According to DFT (r2SCAN), an O atom (bonded to 3 In and 1 Ga; 2.85 Å from the defect) at interstitial H (charge +1; as a hydroxyl; nearest metals In at 2.4 Å, In at 2.5 Å, In at 2.6 Å, Ga at 3.1 Å and In at 3.1 Å) in amorphous In-Ga-Zn-O (In:Ga:Zn = 3:1:1) (remark: not checked against measurements; a learned potential made the glass; without the cell's charged background, about 0.2 eV higher per unit of positive charge; with the core hole its sign may differ) has an initial-state O 1s binding energy relative to the average for oxygen in the defect-free film of -0.08 eV and an initial-state O 1s core-level shift (CLS) from the same atom's binding energy in the pristine structure of 0.12 eV.
At the HSE06-D3(BJ)//r2SCAN+rVV10 level, the reaction Mo(cht)(CO)3 → Mo(cht)(CO)2* + CO (Mo(cht)(CO)3 = tricarbonyl(cycloheptatriene)molybdenum) at a full inhibitor layer of trimethoxy(propyl)silane (bound by Si(nPr)(OMe)3 + H* → SiC5H13O2* + CH4O; 2.8 per nm²) on amorphous SiO2 with 4.1 OH per nm² (1.45 nm² cell) (remark: not checked against measurements; a structure isn't fully relaxed; from a constrained structure, not a true saddle; one patch of a glass that a learned potential made; the slab has a lower form) shows a transition-state energy relative to the separated reactants of 4.35 eV, an activation barrier from the adsorbed state of 4.98 eV and a change in transition-state energy due to the inhibitor (inhibited − uninhibited, most favorable site on each) of 3.79 eV.
At the r2SCAN on r2SCAN+rVV10 geometries level, one He atom in Si<sub>36</sub>O<sub>75</sub>H<sub>6</sub> model of amorphous SiO<sub>2</sub> with a 1:6 OH-to-Si ratio (at one cell's lowest site, centred 2.98 Å from the nearest atom of the undisturbed glass, closest contact He to O 2.98 Å) (remark: not checked against measurements; the glass is a bond-switching model) shows a dissolution energy (referenced to the free gas, negative if favorable) of 0.00 eV.
At the CCSD(T) with measured sublimation enthalpies and rev-vdW-DF2's formation energy of the solid level, the reaction 3 Rh(CH2CHCH2)3(g) + 4 SiH4(g) → Rh3Si4(s) + 9 CH3CHCH2(g) + 7/2 H2(g) shows a Δ<sub>r</sub>H(298 K) of -11.88 eV.